At the r2SCAN ΔSCF on r2SCAN+rVV10 geometries level, a surface Cu atom (bonded to 9 Cu, and to Cl and Mo of the adsorbate; 0.2 Å above the adsorbate-free surface's top heavy atom; one of 2 alike) beside the adsorbed product of the step MoCl4* → MoCl3* + Cl* (earlier: MoCl5 dissociates at its bond to Cl) on pristine copper (111) substrate (coverage 1.14 per nm²) (remark: its lab check passed, but had no case like this; the product may have lower forms) shows a core-level Cu 2p3/2 binding energy (from the Fermi level, calibrated to one measured line) of 932.58 eV, a core-level Cu 2p3/2 binding-energy shift (relative to the substrate's own line) of -0.22 eV, an initial-state part of the Cu 2p3/2 shift (relative to the substrate's own line) of -0.29 eV and a final-state (screening) part of the Cu 2p3/2 shift (relative to the substrate's own line) of 0.07 eV.